Computed values

HfZrO4 (HZO) in Pc, F_O–Ta_Hf center, polar orthorhombic phase, Hf and Zr in alternate (001) planes, charge -1, spin 1/2, on the O site with 2 Hf and 2 Zr at a mean 2.19 Å, about C1 symmetry, nucleus: O with 1 Ta at 2.09 Å, 2 Zr at 2.09 to 2.10 Å and 1 Hf at 2.48 Å, 2.09 Å from the atom with the most spin by hybrid DFT (HSE06) (remark: this charge is never the stable one) => principal ¹⁷O hyperfine value (smallest in size) 2.98 MHz, principal ¹⁷O hyperfine value (middle in size) 5.59 MHz, principal ¹⁷O hyperfine value (largest in size) -12.8 MHz, core-polarization part of the isotropic ¹⁷O hyperfine coupling 3.20 MHz
theta-alumina, Mg_Al–H_i center, charge -1, spin 1/2, on the Al site with 6 O at a mean 1.93 Å, about C1 symmetry, nucleus: O with 3 Al at 1.76 to 1.82 Å, 2.52 Å from the atom with the most spin by hybrid DFT (HSE06) (remark: this charge is never the stable one) => principal ¹⁷O hyperfine value (smallest in size) -32.1 MHz, principal ¹⁷O hyperfine value (middle in size) -32.2 MHz, principal ¹⁷O hyperfine value (largest in size) -52.6 MHz, core-polarization part of the isotropic ¹⁷O hyperfine coupling 4.73 MHz